At the r2SCAN+D3(BJ)-ATM level, a two-dimensional crystal of Mo$_{2}$S$_{10}$W$_{3}$ in Cm, monoclinic (number of layers: 2) (remark: doubtful) shows an EA of 4.17 eV.
At the r2SCAN level, an In dopant on a Si site (In$_{Si}$) (next to 4 Mo, 6 Si and 2 W) in MoSi$_{4}$TiW$_{2}$ in Pmm2, orthorhombic (1 out of 16) shows a density of states within about 0.4 eV of the Fermi energy of 0.475 states/eV per atom.
At the SG4 level, Mo$_{2}$N$_{4}$RuTi in P$\bar{3}$m1, trigonal shows a density of states within about 0.4 eV of the Fermi energy of 0.635 states/eV per atom.
At the GFN1-xTB (tight binding) level, a neutral H interstitial in Si in Ia-3 (32-atom cell) shows a theoretical gap between the highest occupied and lowest unoccupied levels of 0.000 eV.
At the r2SCAN level, a (10$\bar{1}$1) slab of In$_{4}$MgNi$_{2}$ in R$\bar{3}$m, rhombohedral (thickness t = 3.7 Å) shows a surface energy of 0.85 J/m^2.
According to HSE06, a Sb dopant on an In site (Sb$_{In}$) (site 3 of 3) in In$_{2}$Pt$_{3}$ in P6$_{3}$/mmc, hexagonal (1 out of 16) has a density of states within about 0.4 eV of the Fermi energy of 0.186 states/eV per atom.
According to HSE06+D3(BJ), As substituting for Se (site 2 of 4) in TiMo3Se8 in P-6m2 (1 in 24) (remark: doubtful: it includes the strain energy of another functional's geometry) has a substitutional energy of 1.66 eV.
According to PBEsol, a neutral Rh-on-Sn antisite defect (Rh$_{Sn}$) in RhSn$_{4}$ in C2/m, monoclinic (30-atom simulation cell) has a density of states within about 0.4 eV of the Fermi energy of 0.447 states/eV per atom.
According to PBEsol+DMFT, the (11-20) surface of NiCo2Ge2 in P-6m2 (5.8 Å film) (remark: not the ground state) has a long-time d-shell moment in the paramagnet (maximum over sites) of 0.702 μ_B, a maximum instantaneous local moment of a d shell of 1.538 μ_B and a quasiparticle mass enhancement of 2.038.
At the HSE06 level, a Pb dopant on a W site (Pb$_{W}$) in scheelite-type barium tungstate (12.5% Pb doping) shows a theoretical largest energy gap near the Fermi level of 2.032 eV, a theoretical gap between the highest occupied and lowest unoccupied levels of 1.357 eV, a net spin magnetic moment per cell of 2 μ_B and a largest on-site spin moment of 0.820 μ_B.
According to HSE06, CrHf$_{2}$In in P4/mmm, tetragonal (remark: doubtful: it includes the strain energy of another functional's geometry) has a formation energy from the elements of 0.11 eV atom⁻¹.
At the HSE06 level, a neutral Cu interstitial in FrRuF6 in R-3m (24-atom cell, from the pure elements) shows a defect formation energy of -0.45 eV.
At the GAM level, a C dopant on a B site (C$_{B}$) (8-fold site) in AlB$_{4}$Mn$_{3}$ in Pmmm, orthorhombic (1 out of 16) shows a density of states within about 0.4 eV of the Fermi energy of 0.504 states/eV per atom, a spin polarization around the Fermi energy of 17.54 %, a net spin magnetic moment per cell of 16.93 μ_B and a largest on-site spin moment of 2.089 μ_B.
At the HSE06+D3(BJ) level, the neutral Ga self-interstitial (Ga$_{i}$) in Ga$_{8}$S$_{4}$SeTe$_{3}$ in P1, triclinic (32-site supercell, all Δμ = 0 relative to the elemental phases) (remark: doubtful: it includes the strain energy of another functional's geometry) shows a defect formation energy of 1.66 eV.
At the HSE06 level, a neutral P-on-Sb antisite (site 1 of 2) in Al8PAs5Sb2 in Pm (48-atom cell) shows a theoretical largest energy gap near the Fermi level of 1.621 eV and a theoretical gap between the highest occupied and lowest unoccupied levels of 1.621 eV.
According to PBEsol, a Ti dopant on a Zr site (Ti$_{Zr}$) in B$_{6}$HfZr$_{2}$ in P6/mmm, hexagonal (1 out of 12) has a density of states within about 0.4 eV of the Fermi energy of 0.100 states/eV per atom.
At the r2SCAN level, a neutral Ni vacancy (V$_{Ni}$) in BHf$_{3}$Ni$_{2}$Rh$_{3}$ in P$\bar{6}$2m, hexagonal (27-atom simulation cell) shows a density of states within about 0.4 eV of the Fermi energy of 0.444 states/eV per atom.
According to HSE06, a two-dimensional crystal of Se$_{4}$Tl$_{4}$Zr in C2/m, monoclinic (1 ML) has a theoretical E$_{gap}$ of 1.84 eV.
According to PBEsol, a sheet of MoTe2 has an EA of 3.72 eV.
According to r2SCAN0, S substituting for Cl in Cs2TiF4Cl2 in C2/m (1 in 8) (remark: doubtful) has a theoretical largest energy gap near the Fermi level of 3.181 eV.
According to PET-MAD-S 1.6 (machine-learned potential), a Rh dopant on an Al site (Rh$_{Al}$) (6-fold site) in theta-alumina (1 out of 24) has a substitutional energy of 6.39 eV.
At the TM level, Cs4PdPtTe4 in C2/m shows a formation energy from the elements of -0.84 eV atom⁻¹.
According to SG4, Mo$_{8}$Ta$_{3}$ in C2/m, monoclinic (remark: doubtful: it includes the strain energy of another functional's geometry) has a formation energy from the elements of -0.13 eV atom⁻¹.
According to AM05, a P dopant on an O site (P$_{O}$) (site 2 of 2) in Ba$_{2}$Ir$_{3}$O$_{9}$ in I23, cubic (1 out of 18) has a density of states within about 0.4 eV of the Fermi energy of 0.502 states/eV per atom.